Calculated properties

Crystal, Symmetry, Case, Method, Remark, Result
sapphire (Al2O3), -, "Hg dopant on an Al site, μ_tot(q = +1) = 2 μB, μ_tot(q = 0) = 1 μB", DD-r2SCAN, such values missed their lab check, "PL FWHM (0 K, electron capture, initial charge +1) 0.64 eV; luminescence band width at 0 K for capture of a hole by the defect with charge 0 0.59 eV"
"thermal ALD of NiSi on Ni/Si-terminated NiSi(010) (axes b < a < c) from Ni(iPr-amd)2, then SiH4", -, "doses: 10 Pa for 2 s then 100 Pa for 10 s, with 5 s purges, iPr-amd: N,N'-diisopropylacetamidinate", a mean-field microkinetic model on optB88-vdW//rev-vdW-DF2 (worse than guessing on published processes), "this model missed its lab check; growth from the precursor alone may be false; the precursor already loosens a ligand as it lands; the model has no sink for the precursor's carbon, so any that stays limits growth; saturation is unsure, as dense layers rebuild the surface; no growth of NiSi, with solid Si3N4 favoured; that may be false, as this functional puts deposition too far uphill; not yet steady", net per-cycle Ni growth at 300 °C 0.00 atoms/nm²; net per-cycle Si growth at 300 °C 0.0059 atoms/nm²
pristine monoclinic HfO2(-111), -, "intact adsorbed Pt(MeCp)Me3, areal coverage of 0.76 per square nanometer", r2SCAN on r2SCAN+rVV10 geometries, -, "vacuum level (VL) shift due to the adsorbate, referenced to the adsorbate-free surface -0.82 eV"
Ti, P63/mmc, "Cl trapped at a vacancy, vacancies in equilibrium, under 1 bar of Cl2, if no compound forms", r²SCAN, not checked against measurements, log₁₀ solubility of Cl (Cl/host atomic ratio) at 100 °C -11.3; log₁₀ solubility of Cl (Cl/host atomic ratio) at 400 °C -8.0; log₁₀ solubility of Cl (Cl/host atomic ratio) at 800 °C -6.3
a-Ga-Zn-O (cation ratio Ga:Zn = 1:2), -, "O atom (neighbours Ga at 1.84 Å (which has 4 O), Zn at 1.91 Å (4 O), Ga at 1.94 Å (5 O)), pristine structure from quench run 4", r2SCAN ΔSCF, not checked against measurements; a learned potential made the glass, "O 1s chemical shift in binding energy, referenced to the average of all O sites in the defect-free film -0.14 eV"
a-In-Ga-O (cation ratio In:Ga = 1:5), -, "Ga atom (bonded to 4 O; to 5 O without the defect; 2.64 Å from the defect) at an O vacancy with two H 4.0 and 5.8 Å away (charge +2; as one H on metal and a hydroxyl; the missing O was bonded to 3 Ga; the metals nearest to the vacant site are Ga at 2.1 Å, Ga at 2.2 Å, Ga at 2.6 Å, Ga at 2.8 Å and Ga at 3.0 Å)", r²SCAN, such values missed their lab check; a learned potential made the glass; includes a lasting rearrangement of the glass, ⁷¹Ga quadrupolar coupling constant C_Q 23.4 MHz; η (EFG) 0.56
cubic Ru, Fm-3m, pure shear stress on the (001) plane in the [110] direction, r²SCAN, -, relative change in shear-plane spacing at 1.4% shear strain 0.0 %; relative change in shear-plane spacing at 3.5% shear strain 0.2 %
α-cristobalite SiO2(101) with 4.9 single Si-OH groups per nm², -, "reaction O-Ni(iPr-amd)* + H2S → O-Ni(SH)* + HiPr-amd (co-reactant's ligand exchange; following O-H* + Ni(iPr-amd)2 → O-Ni(iPr-amd)* + HiPr-amd; the grafted Ni is bonded to one O and one OH of the surface; iPr-amd = N,N'-diisopropylacetamidinato), periodic surface cell, 1.63 nm²", r2SCAN+rVV10, the reference surface isn't in its lowest form; the reference surface relaxed to a lower form, formed Ni-S bond length in the final state (FS) 2.14 Å; formed H-O bond length in the final state (FS) 0.96 Å
reaction Ni(tmeda)Cl2(g) + 2 [Al(CH3)2Cl]2(g) → NiAl(s) + 3 Al(CH3)Cl2(g) + tmeda(g) + 5 CH3(g), -, tmeda: tetramethylethylenediamine, RPBE//rev-vdW-DF2, "this method missed its lab check, putting depositions too far uphill", "ΔE_elec of reaction 7.51 eV; thermodynamic driving force as ΔG of reaction at 200 °C, each gas at 1 bar 2.30 eV; thermodynamic driving force as ΔG of reaction at 300 °C, each gas at 1 bar 1.36 eV; thermodynamic driving force as ΔG of reaction at 400 °C, each gas at 1 bar 0.43 eV"
a-In-Zn-O (cation ratio In:Zn = 2:1), -, "O atom (bonded to 1 In and 3 Zn; 3.63 Å from the defect) at an O vacancy (charge +2; the missing O was bonded to 2 In and 1 Zn; nearest metals Zn at 1.5 Å, In at 2.1 Å, Zn at 2.7 Å, In at 2.9 Å and Zn at 3.1 Å)", LAK on r2SCAN geometries, such values missed their lab check; a learned potential made the glass, C_Q (e²qQ/h) of ¹⁷O -2.09 MHz
Si, -, "B–Mn defect pair (B_Si–Mn_i), net charge 0, Cs with pseudo-C3v symmetry", HSE06 at r2SCAN's lattice, -, average distance between the defect B and its 4 neighbouring Si atoms in a supercell of 64 lattice sites sampled at a single k-point 2.138 Å
a-In-Zn-O (cation ratio In:Zn = 1:3), -, "Zn atom (bonded to 3 O and 1 H; to 3 O without the defect; 1.72 Å from the defect) at interstitial H (charge -1; as H on metal; nearest metals Zn at 1.6 Å, Zn at 1.7 Å, In at 3.0 Å, Zn at 3.0 Å and In at 3.1 Å)", HSE06 on r2SCAN geometries, such values missed their lab check; a learned potential made the glass; the structure isn't a minimum in HSE06; usually not the lowest form at this charge, nuclear quadrupole coupling constant C_Q of ⁶⁷Zn 41.4 MHz
cubic Sc2O3, Ia-3, "Zr–vacancy defect pair (Zr_Sc–V_O), charge -1, on the Sc site with 6 O at 2.08 to 2.16 Å, atom: Sc with 5 O at 2.05 to 2.27 Å, 2.1 Å from the defect", r²SCAN, the vacancy's electrons may be shared out unevenly, net Bader charge on Sc in the ground state 1.78 e; change in Sc Bader charge relative to the perfect crystal -0.29 e
Si-Cl cleavage reaction between the OH⁻ anion and halogen-etched silicon in aqueous media (cluster model: Si(SiH3)3-Cl), -, "direct reaction in 1 M etchant without forming an adduct, 3 extra explicit solvent waters", ωB97M-V/SMD//B3LYP-D4, this method missed its lab check, gas-phase electronic energy term in the Gibbs free energy barrier ΔG‡ at 25 °C -67.1 kJ mol⁻¹; continuum solvation contribution to the Gibbs energy of activation at 25 °C 42.2 kJ mol⁻¹; contribution of the zero-point energy change to the free energy of activation at 25 °C 2.8 kJ mol⁻¹; thermal enthalpy contribution to the Gibbs free energy of activation at 25 °C -2.3 kJ mol⁻¹
zinc-blende GaAs, F-43m, "Be on Ga's site next to a vacancy of Ga, net spin 2 μB at charge -2 and 1 μB at charge -3", r²SCAN, the pair isn't bound at some charges; such energies were too low in their lab check, "vertical transition energy for radiative electron capture, initial charge state -2 0.33 eV; vertical defect-to-conduction-band transition energy, initial charge -3 0.51 eV; E_em for hole capture at q = -3 (vertical, if radiative) 0.45 eV; E_opt (vertical), hole photoionization to the valence band from charge -2 0.63 eV"
perovskite BaZrO3 with 1 Y substituting for Zr and 1 H interstitial per 8 formula units, -, "stress-free P1 structure, lowest-energy arrangement identified", DD-PBE0 on r2SCAN+rVV10 geometries, not checked against measurements, calculated E_g 5.09 eV
"AlCl3I* → AlCl2I* + Cl*, Al/Cu-terminated η2-CuAl(001), axes b < c < a", -, -, r2SCAN+rVV10//rev-vdW-DF2, the same calculation in rev-vdW-DF2 missed its lab check, activation energy from the adsorbed reactant 0.01 eV
"Si-doped AlSb (F-43m, 5.4×10²⁰ cm⁻³, 3.12% of Sb sites substituted)", -, "periodic dopant array, charge state q = 0, cell fixed to the undoped r2SCAN+rVV10 lattice, no SOC", HSE06 on r2SCAN geometries, not checked against measurements, "VBM position above E_F in the charged, jellium-compensated undoped cell with the same hole count 0.180 eV"
shorted capacitor of wurtzite Al0.67Sc0.33N (0001) on Pt(111) and under Nb-ended NbN(111), -, "8 cation planes thick, ordered alloy with zigzag chains of the rarer cation, fcc Pt and rock-salt NbN strained to fit the film, abrupt single-domain model", r2SCAN+rVV10, not checked against measurements, lower principal strain of the bottom electrode to fit the film (positive if tensile) 1.3 %; higher principal strain of the bottom electrode to fit the film (positive if tensile) 1.8 %; lower principal strain of the top electrode to fit the film (positive if tensile) 4.5 %; higher principal strain of the top electrode to fit the film (positive if tensile) 5.0 %
a regular Si-Si bond near the interface of SiO2 on Si0.75Ge0.25(001) strained to Si, -, "1.5 Å into the Si0.75Ge0.25 from interface 1, total charge +1, reaction: Si-H-Si → Si-Si + H on a nearby anion", HSE06 + transition-state theory with a kT/h prefactor, one path at one site in one model; not checked against measurements, "log10 of the forward rate constant (s⁻¹) from the ZPE-corrected barrier at 125 °C -9.7; log10 of the forward rate constant (s⁻¹) from the ZPE-corrected barrier at 400 °C -0.3; log10 of the backward rate constant in s⁻¹, including ZPE correction, at 125 °C -5.6; log10 of the backward rate constant in s⁻¹, including ZPE correction, at 400 °C 2.2"
polar Pca2_1 Hf0.5Zr0.5O2(001) slab between the O faces of two IrO2(100) electrodes shorted together, -, "8 cation planes thick, ordered alloy, rutile IrO2 strained to fit the film, abrupt single-domain model, polarization counted from cubic fluorite, with 1/2 N added for each outermost cation at its top interface, polarized away from the top interface", PBEsol on r2SCAN+rVV10 geometries, the same calculation in HSE06 missed its lab check; an electrode reconstructed, electron barrier height for polarization directed away from the interface 2.52 eV; n-type Schottky barrier with polarisation pointing towards the interface 1.25 eV; hole SBH at the interface on the tail side of the polarization vector 1.48 eV; hole injection barrier at the electrode to which the polarization points 2.75 eV
cubic CdSe, F-43m, "stretched along [100], otherwise unconstrained", r²SCAN, past the first instability in r2SCAN, transverse strain perpendicular to the loading direction and to [010] at 27.5% tensile strain -9.1 %; transverse strain perpendicular to the loading direction and to [010] at 30% tensile strain -9.6 %; transverse strain perpendicular to the loading direction and to [010] at 32.5% tensile strain -10.1 %; transverse strain perpendicular to the loading direction and to [010] at 35% tensile strain -10.6 %; transverse strain perpendicular to the loading direction and to [010] at 37.5% tensile strain -10.9 %; transverse strain perpendicular to the loading direction and to [010] at 40% tensile strain -11.3 %
α-AlF3(01-12) at its sixfold site, -, "ligand transfer F* + Ga(CH3)3 → CH3* + GaF(CH3)2, which hands CH3 to a top Al atom (originally bonded to 6 F), 1.92 nm² cell", HSE06-D3(BJ)//r2SCAN+rVV10, r2SCAN+rVV10 missed its lab check on barriers; a higher saddle may lie on the way; a more strongly bound state lies off this path; the barrier may be largely the molecule's release from another site; the saddle may be that of another motion, "highest overall barrier between any state and a later state, with the desorption step counted 2.20 eV"
HfOF2 (amorphous), -, "ligand transfer F* + Al(CH3)3 → CH3* + AlF(CH3)2, which hands CH3 to a top Hf atom (originally bonded to 6 F), 1.39 nm^2 surface supercell", HSE06-D3(BJ)//r2SCAN+rVV10, not checked against measurements; one site of one small amorphous model, "E_ads before reaction (negative = bound) -1.46 eV; energy change of reaction, separated reactants to products after desorption 0.22 eV; reaction energy from the separated reactants to the adsorbed products, before desorption -1.75 eV; desorption energy of the gaseous reaction product 1.97 eV"
interstitial H atom close to the interface of HfO2/SiO2 with Si0.75Ge0.25(001) pseudomorphically strained to Si, -, "0.1 Å into the Si0.75Ge0.25 from interface 1, the upper (001) face of Si0.75Ge0.25 against SiO2, bonded to 1 Ge + 1 Si at charge +1, bonded to 1 Si at charge -1", HISS, one site in one model; the same calculation in HSE06 missed its lab check, "effective correlation energy U (negative for negative-U behavior), charge state 0 0.41 eV"
reaction Al(N(CH3)2)2(acac)* → Al(N(CH3)2)(acac)* + N(CH3)2* on Al/Cu-terminated θ-CuAl2(101), -, acac: acetylacetonate, harmonic transition-state theory on optB88-vdW//rev-vdW-DF2, the same calculation in rev-vdW-DF2 missed its lab check on barriers, "200 °C forward rate constant, log10(k/s⁻¹) 11.5; 300 °C forward rate constant, log10(k/s⁻¹) 11.8; 400 °C forward rate constant, log10(k/s⁻¹) 11.9; log10 of the backward rate constant in site⁻¹ s⁻¹ at 300 °C and unit coverages 8.9; base-10 logarithm of the reactive sticking coefficient at 300 °C 0.0"
Mo substituting for Si at the (211) twin boundary in C11b WSi2, -, 0.85 nm² per solute atom, r²SCAN, not checked against measurements, "change in Griffith work of interfacial separation per solute atom (Rice-Wang, negative if embrittling), solute kept at the site where cleavage finds it 0.59 eV; segregation-induced change in ideal work of fracture per unit area, solute staying at its as-cleaved site 0.11 J/m2; surface segregation energy from a substitutional site in bulk WSi2, solute left at its as-cleaved site (negative if bound) -2.67 eV"
"I-doped ZnTe (F-43m, 5.6×10²⁰ cm⁻³, 3.12% of Te sites substituted)", -, "periodic dopant array, charge state q = 0, cell fixed to the undoped r2SCAN+rVV10 lattice, no SOC", r²SCAN, not checked against measurements, n/N_D 1
gas-phase dissociative electron attachment e⁻ + SbCl2(NHtBu) → SbCl2⁻ + NHtBu, -, -, ωB97M-V//ωB97X-D3(BJ), not checked against measurements; a ground state's spin is unsure, "E_th (thermochemical, 0 K) 0.81 eV"
non-crystalline In–Ga–Zn oxide with [In]:[Ga]:[Zn] = 1:3:6, -, "Zn atom (bonded to 4 O; 2.83 Å from the defect) at interstitial H (charge -1; as a hydroxyl; nearest metals Zn at 2.2 Å, Zn at 2.4 Å, Ga at 2.4 Å, Zn at 2.7 Å and Zn at 2.8 Å)", r²SCAN, "not checked against measurements; a learned potential made the glass; metals trap two of the electrons, and in HSE06 such forms are almost never as stable as charge +1; includes a lasting rearrangement of the glass; without the cell's charged background, about 0.2 eV higher per unit of positive charge; with the core hole its sign may differ", "Zn 1s BE shift (initial state only) vs. mean Zn BE of the defect-free film 0.67 eV; ΔE_B(Zn 1s, initial state) with respect to the same site in the defect-free cell 0.50 eV"
a-InGaZnO4 (6.9 OH/nm²), -, "surface O atom (bonded to Ga and In, and to Sn of the adsorbate; 0.3 Å below the adsorbate-free surface's top heavy atom) beside the adsorbed product of the step O-SnBr3* + H2O → O-SnBr2(OH)* + HBr (earlier: SnBr4 binds at O-H and loses Br as HBr), areal coverage of 0.86 per square nanometer", HSE06 ΔSCF on r2SCAN+rVV10 geometries, "its lab check passed, but had no case like this; one small patch, and a learned potential made the glass; the surface is metastable, as it has a lower form; the product may have lower forms", binding energy E_b of the oxygen 1s level with respect to the vacuum level of the surface without adsorbates (calibrated to one measured line) 535.28 eV; O 1s core-level shift with respect to the substrate line 0.74 eV
amorphous-phase Ta45N30O25, -, melt-quench model, GGA-PBEsol, a learned potential made the glass, DOS at the Fermi level 0.27 states/(eV atom)